Calculated properties

formula & symmetry & system & theory & remark & result \\
\hline
3-hexyne adsorbed on Co(0001), with a full layer of H in fcc hollows & - & coverage 1.19 per nm², intact & r2SCAN+rVV10 & at best metastable, as a reacted form is lower in r2SCAN+rVV10 & shortest C_ads–Co_surf bond distance 1.94 Å; largest change in C–C bond distance upon adsorption 0.154 Å \\
adsorbed Au monomer on ML 1T-HfS$_{2}$ & - & unreacted with the surface & rev-vdW-DF2 & the same calculation in r2SCAN+rVV10 missed its lab check; rests on an intact structure that is metastable against reacting with the surface & adatom adsorption energy vs. free atom, sign chosen so that positive means bound 1.16 eV \\
bare copper(111) & - & reaction Hf(NEtMe)4 → C12H31HfN4* + H* (by C-H scission; Hf(NEtMe)4 = tetrakis(ethylmethylamido)hafnium) at a full inhibitor layer of 3-hexyne (bound by hexyne → C6H9* + ½ H2; 2.7 per nm²), less one molecule per cell,, 1.48 nm² cell & r2SCAN+rVV10 & the inhibitors move aside, over an unknown barrier & Bader net atomic charge of the reacting Cu at the saddle point 0.04 e; Bader net atomic charge of the reacting C at the saddle point 0.49 e; Bader net atomic charge of the reacting H at the saddle point -0.27 e \\
gas-phase dissociative electron attachment e⁻ + ScCl2(SMe) → ScCl2 + SMe⁻ & - & - & CCSD(T)//ωB97X-D3(BJ) & not checked against measurements & thermodynamic threshold energy at 0 K 2.21 eV \\
interstitial O$_{2}$ molecule in a-InGaZnO of composition In:Ga:Zn = 3:2:1 & - & at a site beside a void where it rests at charge 0 as a triplet O2 molecule, with O bonded to no metal, and O bonded to no metal, Fermi level at the conduction band minimum, against O2 gas & DD-PBE0 & a learned potential made the glass; not checked against measurements, and a related check on crystals missed; without dispersion; one site in one model & formation energy in charge state 0 1.48 eV; formation energy in charge state -1 0.52 eV; formation energy in charge state -2 -0.27 eV \\
Ru(0001)-(2×2) with 0.25 ML of O in hcp sites & - & C atom (bonded to 2 O) of intact adsorbed CO2, coverage 0.99 per nm² & r2SCAN+rVV10 & - & shortest C-O bond distance 1.15 Å; max. C-O bond distance 1.17 Å; z − z(top heavy atom of the adsorbate-free surface) 1.8 Å \\
amorphous In-Ga-Zn oxide (In:Ga:Zn = 1:1:4) & - & O atom (bonded to 1 In and 3 Zn; 3.62 Å from the defect) at interstitial H (charge -1; as a hydroxyl; nearest metals Zn at 2.4 Å, Zn at 2.4 Å, Ga at 3.1 Å, In at 3.4 Å and Ga at 3.4 Å) & LAK on r2SCAN geometries & such values missed their lab check; a learned potential made the glass; metals trap two of the electrons, and in HSE06 such forms are almost never as stable as charge +1 & oxygen-17 quadrupolar coupling C_Q -2.14 MHz \\
β-silicon nitride & - & Bi$_{\mathrm{Si}}$, in its lowest form at each charge & HSE06 & not checked against measurements & lowest principal value of the elastic dipole tensor for q = +1, E$_{F}$ = E$_{VBM}$ (positive = expansive) 19.7 eV; middle of the three eigenvalues of the elastic dipole P, charge state q = +1, Fermi level pinned at the VBM, P > 0 for expansion 22.0 eV; maximum principal elastic dipole, charge +1, E$_{F}$ − E$_{VBM}$ = 0 (positive for expansion) 22.2 eV \\
Y substituting for Hf paired with an O vacancy at the 180° domain wall on (100) in polar orthorhombic (Pca2₁) HfO$_{2}$ & - & with the tetragonal pattern kept and the polar layers in register, charge +1, defect at (0, 0, 0) and (0.25, -0.25, 0.25) of the non-polar parent's cell, 3-fold O site, one defect per 51 Å² of wall & r2SCAN+rVV10 & not checked against measurements; the defect changes its form as the wall passes; a layer can be half reversed, so the wall's places are only nominal; the wall slides freely from some places; the fixed cell favours places midway through a step; the wall is held partway through a step, so it depends on the defects' spacing; uncorrected for its images' field, which can attract the wall & domain-wall binding energy of the defect (positive = bound) 0.565 eV \\
Pca2₁ ZrO$_{2}$ with Al on 6.25% and Ta on 6.25% of the cation sites & - & stress-free, one quasi-random Zr28Al2Ta2O64 cell, uniform polarization reversal through the tetragonal structure & r²SCAN & not checked against measurements & activation barrier for ferroelectric switching 24.0 meV per formula unit; relative energy of the reversed state (initial state = 0, dopants not redistributed) 3.1 meV per formula unit; ferroelectric polarization P$_{s}$ along c, half of the total reversal 2P_s 44.4 μC cm⁻² \\
p(2×2) asymmetric-dimer reconstruction of clean Si(100) & - & C atom (in C6H15O3Si; bonded to H, O and C, and to Si of the surface) of reacted Si(OEt)4 (split into C6H15O3Si (on Si) and C2H5O (on Si)), coverage 0.85 per nm² & r2SCAN on r2SCAN+rVV10 geometries & other products may be lower & C Bader charge (ground state) -0.13 e; Q$_{Bader}$ of C (final state, incl. core-hole charge) -0.80 e; adsorbate's uptake of Bader electrons in response to core ionisation (overstates the charge transfer) 0.29 \\
a-InGaZnO$_{4}$ (low density, 5.24 g/cc) & - & Zn atom (bonded to 4 O at 1.99 to 2.03 Å), defect-free, quenched sample 7 & HSE06 on r2SCAN geometries & such values missed their lab check; a learned potential made the glass & zinc-67 quadrupolar coupling C_Q -20.2 MHz \\
gaseous GeBrI2 & - & name: bromodiiodogermyl radical & PBE0-D3(BJ)//ωB97X-D3(BJ) & not checked against measurements; probably a little low, as the bonds to iodine come out too short & EA_vert 2.92 eV; E(neutral) − E(anion) at the anion's equilibrium geometry 3.99 eV \\
the gas-phase reaction [ZnCl(NEt2)]2 → 2 ZnCl(NEt2) & - & - & a collision-limit estimate on ωB97M(2)//PBE0-D3(BJ) & not checked against measurements & upper-bound log10 k(p→∞) at 200 °C, with k in s⁻¹ 0.6; upper-bound log10 k(p→∞) at 300 °C, with k in s⁻¹ 4.0; upper-bound log10 k(p→∞) at 400 °C, with k in s⁻¹ 6.3 \\
Ir_Cu defect 3.5 Å beneath the Al-terminated (001) surface of θ-CuAl$_{2}$ & - & - & rev-vdW-DF2 & - & Ir z-coordinate relative to the top atoms of the clean slab (positive towards vacuum) -3.40 Å; displacement Δr of Ir from its nominal lattice site 0.06 Å; minimum Ir–Al interatomic distance 2.55 Å; minimum Ir–Cu interatomic distance 2.55 Å; Bader net atomic charge Q(Ir) -3.88 e; largest shift in a host atom's position 0.23 Å \\
gas-phase dissociative ionization e⁻ + B(SiMe3)Cl2 → BCl2 + SiMe3⁺ + 2 e⁻ & - & - & B2GP-PLYP-D3(BJ)//ωB97X-D3(BJ) & not checked against measurements & thermodynamic threshold energy at 0 K 9.96 eV \\
a-Al$_{2}$O$_{3}$ with an OH site density of 7.2 sites/nm² & - & reaction O-H* + MoO2Cl2 → O-MoO2Cl* + HCl at a full inhibitor layer of tris(dimethylamino)(methyl)silane (bound by SiMe(NMe2)3 + H* → SiC5H15N2* + C2H7N; 1.8 per nm²), less one molecule per cell,, 1.11 nm² cell, gas at 10 Pa & transition-state theory on r2SCAN+rVV10 & not checked against measurements; one patch of a glass that a learned potential made; other bonds change too; the slab has a lower form; with estimated vibrations & activation energy of the reaction from the adsorbed state, from the local Arrhenius slope at 400 °C 0.55 eV; log10 of the first-order pre-exponential factor for reaction of the adsorbed species in s⁻¹ at 400 °C 13.2; log10 of the forward rate constant from the adsorbed state (s⁻¹) at 400 °C 9.1; base-10 logarithm of the reverse rate coefficient in s⁻¹ at 400 °C 8.8; E$_{a}$ for desorption of the gaseous product (Arrhenius, 400 °C) 0.68 eV; log10 of the product desorption prefactor in s⁻¹ (400 °C) 15.6 \\
wurtzite Al0.83Sc0.17N with Y on 2.08% of the cation sites & - & stress-free, one quasi-random Al39Sc8YN48 cell, uniform polarization reversal through the layered hexagonal structure & PBEsol & not checked against measurements & activation barrier for ferroelectric switching 116.9 meV per formula unit; relative energy of the reversed state (initial state = 0, dopants not redistributed) 1.2 meV per formula unit \\
F-43m phase of InAs with P-for-As substitution at 6.25% of the As positions (doping level 1.1×10²¹ cm⁻³) & - & periodic array of neutral dopants, at the undoped r2SCAN+rVV10 lattice, no spin-orbit coupling & HSE06 on r2SCAN geometries & not checked against measurements & ΔE$_{V}$ on doping (host-core aligned) -0.023 eV; Bloch character retained by the valence band edge 100 %; P contribution to the valence band maximum 3.9 %; ΔE$_{CBM}$ (doped minus undoped, host cores aligned) -0.001 eV; fraction of spectral weight preserved at the conduction band edge 100 %; phosphorus character of the conduction band edge 3.1 % \\
the reaction Ru(CH3C(CH2)CH3)Cl3* → RuCl3* + CH3C(CH2)CH3* on Al-terminated RuAl(100) & - & - & rev-vdW-DF2 & this method missed its lab check; only an estimate, as no saddle converged & E$_{TS}$ − E$_{IS}$, with the adsorbed reactant as initial state 1.20 eV \\
rutile titanium dioxide & P4$_{2}$/mnm & Fe$_{\mathrm{Ti}}$, charge +2, spin 2, about Cs symmetry, nucleus: Ti with 6 O at 1.86 to 2.08 Å, 2.98 Å from the atom with the most spin & HSE06 & hardly checked against measurements for such a metal & ⁴⁷Ti hyperfine matrix eigenvalue with the smallest absolute value -1.40 MHz; ⁴⁷Ti hyperfine matrix eigenvalue with the second-largest absolute value -1.63 MHz; ⁴⁷Ti hyperfine matrix eigenvalue with the largest absolute value -2.77 MHz; core-polarization contribution to the ⁴⁷Ti isotropic hyperfine coupling -0.13 MHz \\
α-cristobalite SiO2(101) with 4.9 single silanols per nm² & - & etch step (*O)GeF3 + HCl(g) → *OH + GeClF3(g) (HCl breaking the last Ge-O back bond; once the site has reacted with 2 HF; Ge in place of the reacting Si atom; the site also has a dative bond to *OH), 1.63 nm² cell & rev-vdW-DF2//r2SCAN+rVV10 & not checked against measurements; a better way to the gas may need less & desorption energy of the gas-phase product 0.45 eV \\
nitrogen vacancy in an O-rich TiN(111)/a-HfO$_{2}$/TiN(111) stack (5.2 additional O per nm²) & - & 1.1 Å inside the electrode from interface 1, at a site bonded to 6 Ti, 8.6×10¹³ per cm² & r²SCAN & one site in one model; includes a wider rearrangement of the stack; the oxide holds a little charge at the Fermi level; only its sign was checked against measurements & change in the barrier to electrons at the gate electrode (positive when the effective work function goes up) -0.02 eV \\
Al$_{3}$Ti (titanium trialuminide) & I4/mmm & site-exchange disorder, D022 structure, long-range order parameter 0.89, where 1 is ordered and 0 random, atoms at rest, averaged over directions & PBEsol + Kubo-Greenwood & not checked against measurements & electrical resistivity in the T → 0 limit 104 μΩ cm \\
WSi$_{2}$ (tungsten disilicide) & I4/mmm & Ti$_{\mathrm{W}}$, rich limits set by the pure elements or spontaneous vacancies, ignoring other compounds & optB86b-vdW on r2SCAN geometries & not checked against measurements; may not be converged with the cell's size & dissolution energy of Ti from bulk Ti (W-rich) -0.46 eV; dissolution energy of Ti from bulk Ti (Si-rich) -1.39 eV \\
Mo (molybdenum) & - & migration of the nitrogen interstitial, path: the lowest for long-range travel & PBEsol & this method missed its lab check & ΔV$_{m}$ (> 0 if the migration barrier rises under compression) 1.5 Å³; strain derivative of the migration barrier for biaxial strain in the (110) plane (tensile positive), minimum over orientations -51 meV/%; dE_m/dε for in-plane biaxial strain, (110) plane (ε > 0 in tension, max. over orientations) 17 meV/%; min. dE_m/dε over orientations (uniaxial stress ∥ [100], tensile ε > 0) -42 meV/%; largest (most positive) strain coefficient of the migration energy among orientations, under uniaxial tension along [100] 47 meV/% \\
bare tungsten(110) & - & MoOF4 adsorbed on a full inhibitor layer of acetylacetone (enol) (bound by Hacac → C5H7O2* + ½ H2; 2.7 per nm²), 1.48 nm² cell, gas at 10 Pa & transition-state theory on r2SCAN+rVV10 & not checked against measurements; the adsorbed precursor is ionized, so this holds only at about one per cell; with estimated vibrations & lg θ$_{eq}$ for molecular adsorption at 400 °C, with no reactions considered -4.2 \\
single gas-phase pair of neutral Li and Si atoms & - & lowest electronic state found, classical scattering by the repulsive part of the potential, by centre-of-mass energy & scalar-relativistic LDA & not checked against measurements & momentum-transport cross section for collisions at 100 eV 1.34 Å²; momentum-transport cross section for collisions at 300 eV 0.644 Å²; momentum-transport cross section for collisions at 1000 eV 0.218 Å²; momentum-transport cross section for collisions at 3000 eV 0.0657 Å² \\
ligand exchange [Co(H$_{2}$O)$_{6}$]²⁺ + C$_{2}$H$_{4}$NO$_{2}$⁻ ⇄ [Co(C$_{2}$H$_{4}$NO$_{2}$)(H$_{2}$O)$_{4}$]⁺ + 2 H$_{2}$O in aqueous medium & - & ligand, in any protonation state: glycinate & PBE0-D3(BJ)/SMD//B3LYP-D4 with 12 explicit outer waters & the same calculation in ωB97M-V/SMD missed its lab check; the method's mean absolute error on like measurements is 2.2 log units & log K for binding at 25 °C 8.0 \\
clean (111) surface of iridium & - & surface Ir atom (bonded to 9 Ir, and to N of the adsorbate; 0.1 Å above the adsorbate-free surface's top heavy atom; one of 2 alike) beside the adsorbed product of the step Hf(NMe2)4 → Hf(NMe2)3* + NMe2*, coverage 0.98 per nm² & r2SCAN on r2SCAN+rVV10 geometries & the product may have lower forms & Ir Bader charge (ground state) 0.07 e; Q$_{Bader}$ of Ir (final state, incl. core-hole charge) -0.08 e; spread of the Ir 4f7/2 initial-state shifts across like atoms (highest minus lowest) 0.13 eV \\
metathesis reaction SiHCl$_{3}$ + BH$_{3}$ → SiH$_{2}$Cl$_{2}$ + BH$_{2}$Cl in the gas phase & - & - & ωB97X-D3(BJ) & - & Δ$_{r}$S(298 K, 1 bar) 18.9 J/(mol K); ZPE contribution to the enthalpy of reaction 3.5 kJ mol⁻¹ \\
clean Si(111)-2×2 with adatoms & - & neutral P atom on Si's site, 1.54 nm² cell & rev-vdW-DF2//r2SCAN+rVV10 & r2SCAN+rVV10 missed its lab check & segregation energy from the sixth atomic layer to an adatom's place (negative if favourable) -0.22 eV; segregation energy from the sixth atomic layer to the top atomic layer (a site that bears an adatom) (negative if favourable) -0.36 eV; segregation energy from the sixth atomic layer to the top atomic layer (a threefold site) (negative if favourable) -1.11 eV; 6th-to-2nd-layer segregation energy, negative when segregation is favoured -0.41 eV; 6th-to-3rd-layer segregation energy, negative when segregation is favoured -0.32 eV \\